DFT results

Q: What does r2SCAN meta-GGA give for the (001) surface plane of manganese aluminum oxide MnAl₂O₅ in Cmcm?
A: The surface energy per unit area is 1.3 J/m^2.

Q: What does HSE06 hybrid DFT give for O₄PoTe in Pnma?
A: The electron complexity factor (HSE06) is 4.7, the HSE06 electron effective mass along the lightest direction is 0.34 m_0, the me* (HSE06, heaviest direction) is 1.98 m_0, the smallest HSE06 direct gap between the first and second conduction bands near the band edge is 0.00 eV, the assured electron complexity factor (HSE06) is 4.7 and the assured conduction-band density of states effective mass at the HSE06 level is 1.80 m_0.

Q: What does r2SCAN meta-GGA give for Fe4GaSb in P3m1?
A: The calculated E_gap is 0.0 eV.

Q: What does HSE06 hybrid DFT give for O₆Sr₃Te in P1̄?
A: The calculated E_gap is 5.2 eV.